Simulation summary

Cu3Tl2SeS in R3m; LDA; N(E) within ~0.2 eV of EF 0.240 states/eV per atom
CmPt2 in Fd-3m, +1% uniaxial strain along [111], other dimensions held; PBEsol; N(E) within ~0.2 eV of EF 0.505 states/eV per atom; largest single-site spin moment (m_max) 6.698 μ_B; strain-induced change in total energy 1.783 meV/atom; axial stress under uniaxial loading (tensile positive) 2.991 GPa